First-principles data

Formula	Symmetry	Case	Theory	Remark	Result
cubic indium phosphide	#216	Si on the In site complexed with a H interstitial, energetically preferred configuration in each charge state	r2SCAN	-	relaxation volume (charge 0) -13.3 Å³; slope of the formation energy with tensile biaxial strain in the (001) plane (charge 0) 51 meV/%; slope of the formation energy with tensile strain under uniaxial stress along [110] (charge 0, minimum over orientations) 23 meV/%; slope of the formation energy with tensile strain under uniaxial stress along [110] (charge 0, maximum over orientations) 28 meV/%
an O vacancy near the interface of nitrided SiO2 on 4H-SiC(11-20)	-	0.6 Å into the amorphous SiO2 from interface 1, at a site bonded to 2 Si	TASK	one site in one model; shallow levels aren't counted	stable charge across the gap of 4H-SiC 0.00 e